sapphire (alumina), interstitial Ni, charge +1, spin 1/2, about Ci symmetry, nucleus: Al with 6 O at 1.84 to 1.99 Å, 3.68 Å from the atom with the most spin, mean of 2 alike by PBEsol on HSE06 geometries -> Voronoi spin population of the atom 0.002 electrons
dangling bond on a silicon atom with two Si and one O nearest neighbors, in the vicinity of the HfSiO4/Si(001) interface, 0.7 Å into the Si from interface 1, the upper (001) face of Si against HfSiO4, total charge -1, reaction: Si-H + H in a bond of the channel → bare Si + H2 by r²SCAN (remark: one path at one site in one model; the bonds that change differ from those named; the H2 is bound to the site; the reactants have a lower arrangement; only H's modes are counted, with one too many at the saddle; the same calculation in HSE06 missed its lab check) -> zero-point energy of the transition state minus that of the reactant state, with hydrogen -0.100 eV, ZPE correction to the forward barrier (D) -0.070 eV, ΔZPE‡_rev (H) -0.073 eV, ZPE(transition state) − ZPE(final state) for deuterium -0.052 eV, zero-point energy of the products minus that of the reactants, with hydrogen -0.026 eV, ZPE(final state) − ZPE(initial state), D isotope -0.018 eV